LDA gives substitutional arsenic on the tellurium site in Hf₂SSe₂Te in P3m1 (substitution level 1/4) (remark: doubtful: it includes the strain energy of another functional's geometry) a substitution energy of 0.88 eV. GGA-PBEsol gives substitutional phosphorus on the germanium site (site 4 of 4) in Ge₂Si₅ in Imm2 (substitution level 1/8) a substitution energy of 0.14 eV. PET-OMat-S (machine-learned potential) gives Sc substituting for Sn in SnMoS2Se2 in P3m1 (1 in 4) (remark: doubtful: it includes the strain energy of another functional's geometry) a substitution energy of -3.83 eV. r²SCAN+rVV10 gives Sn substituting for Al (site 1 of 3) in GaAl2P3 in C222 (1 in 8) (remark: doubtful: it includes the strain energy of another functional's geometry) a substitution energy of 2.42 eV. GGA-PBEsol gives Sc substituting for Zr in ZrCoNiSi2 in I-4m2 (1 in 5) a substitution energy of 0.18 eV. GGA-PBE gives substitutional oxygen on the nitrogen site in B1 ZrN (substitution level 1/16) (remark: doubtful: it includes the strain energy of another functional's geometry) a substitution energy of -1.27 eV. r²SCAN predicts that substitutional iron on the molybdenum site (site 2 of 3) in Mo₃ZrTe₈ in Pm (substitution level 1/6) (remark: doubtful: it includes the strain energy of another functional's geometry) has a substitution energy of 1.07 eV. GGA-PBEsol predicts that substitutional nickel on the silicon site in tr3-CaSi₂ (doped at 1 in 32, biaxially strained by -1.2% in the (0001) plane) has a substitution energy of 1.11 eV. PW91 gives substitutional aluminum on the silicon site in zinc-blende Si₀.₅Ge₀.₅ (substitution level 1/16) (remark: doubtful: it includes the strain energy of another functional's geometry) a substitution energy of 0.17 eV. MACE-MPA-0 (machine-learned potential) gives substitutional selenium on the chlorine site in ordered RbCl₀.₅I₀.₅ in P4/mmm (substitution level 1/8) a substitution energy of 2.53 eV. LAK predicts that substitutional phosphorus on the germanium site in ordered Si₀.₈₇₅Ge₀.₁₂₅ in P4̄3m (substitution level 1/4) has a substitution energy of 0.44 eV. r²SCAN predicts that substitutional sulfur on the nitrogen site (5-fold site) in Ta₄N₅ in I4/m (substitution level 1/20) has a substitution energy of 2.57 eV. LDA predicts that substitutional sulfur on the tellurium site in C₂As₂Te in P3̄m1 (substitution level 1/7) (remark: doubtful: it includes the strain energy of another functional's geometry) has a substitution energy of -0.82 eV. PET-OMat-S (machine-learned potential) gives substitutional germanium on the silicon site in tetragonal WSi₂ in I4/mmm (substitution level 1/18) a substitution energy of 0.74 eV. r²SCAN+D3(BJ) gives Au substituting for Cd (site 3 of 4) in Cd6SSe5 in R3 (1 in 12) (remark: doubtful: it includes the strain energy of another functional's geometry) a substitution energy of 2.52 eV. MACE-MPA-0 (machine-learned potential) predicts that O substituting for N (site 2 of 4) in GaAl3N4 in Pm (1 in 16) has a substitution energy of -1.97 eV. PET-OMat-S (machine-learned potential) predicts that substitutional zirconium on the titanium site in ordered Hf₀.₇₅Ti₀.₂₅N in Pm3̄m (substitution level 1/4) has a substitution energy of -0.14 eV. GGA-PBE gives substitutional fluorine on the oxygen site in BiTaK₂O₆ in Fm3̄m (substitution level 1/18) (remark: doubtful) a substitution energy of -2.01 eV. r²SCAN+D3(BJ)-ATM gives substitutional chlorine on the oxygen site (next to 2 Zn) in ZnSn₃O₄ in Pmm2 (substitution level 1/16) (remark: doubtful: it includes the strain energy of another functional's geometry) a substitution energy of 2.14 eV. GGA-PBEsol gives substitutional antimony on the germanium site (site 2 of 4) in ordered Ge₀.₄Si₀.₆ in Imm2 (substitution level 1/12) (remark: doubtful) a substitution energy of 0.89 eV. r²SCAN+D3(BJ)-ATM gives substitutional fluorine on the oxygen site (site 2 of 4) in TiZr₂HfO₈ in P2 (substitution level 1/32) (remark: doubtful: it includes the strain energy of another functional's geometry) a substitution energy of 0.40 eV. PET-OMAD-S (machine-learned potential) gives substitutional cadmium on the gallium site in GaP in R3m (doped at 1 in 16, biaxially strained by +1.6% in the (111) plane) a substitution energy of 1.13 eV. SevenNet-0 (machine-learned potential) gives substitutional silicon on the palladium site in L12 Pd₃Sc (substitution level 1/24) a substitution energy of -0.01 eV. LDA gives substitutional lead on the scandium site (site 1 of 2) in ordered Sc₀.₇₅Al₀.₂₅N in R3̄m (substitution level 1/12) (remark: doubtful: it includes the strain energy of another functional's geometry) a substitution energy of 7.52 eV.